DFT results

formula  system  functional  remark  isotropic part of the ⁶⁷Zn hyperfine interaction [MHz]  ⁶⁷Zn hyperfine coupling A_xx (smallest-magnitude principal value) [MHz]  zinc-67 principal hyperfine parameter A of intermediate magnitude [MHz]  ⁶⁷Zn hyperfine tensor eigenvalue of greatest magnitude [MHz]
amorphous InGaZnO₄  Zn atom (neighbours O at 1.95, 1.98 and 2.02 Å; nearest metal Ga at 2.79 Å; 3.61 Å from the defect) at an O vacancy (charge +1; the missing O was bonded to 2 Ga and 1 Zn; nearest metals Ga at 2.3 Å, Zn at 2.7 Å, Ga at 3.2 Å, Ga at 3.3 Å and Zn at 3.5 Å)  HSE06 on r2SCAN geometries  not checked against measurements; a learned potential made the glass; the isotropic part lacks core polarization; this form is never the stable one in HSE06  207  196  200  225